Computed values

isolated slab with 8 metal-atom layers built from bulk ferroelectric Pca21 Hf0.5Zr0.5O2 in the (011) orientation, polarization along c, alternating Hf/Zr cation planes, biaxially strained by -1.5%, bare surfaces / r2SCAN+rVV10 (remark: not checked against measurements; it may have no barrier to the lower form; only metastable) / effective coordination number CN_eff for cation plane 1, starting from the surface with positive polarization charge 5.4 / effective coordination number CN_eff for cation plane 2, starting from the surface with positive polarization charge 6.7 / effective coordination number CN_eff for cation plane 3, starting from the surface with positive polarization charge 6.4 / effective coordination number CN_eff for cation plane 4, starting from the surface with positive polarization charge 6.3 / effective coordination number CN_eff for cation plane 5, starting from the surface with positive polarization charge 6.6 / effective coordination number CN_eff for cation plane 6, starting from the surface with positive polarization charge 6.8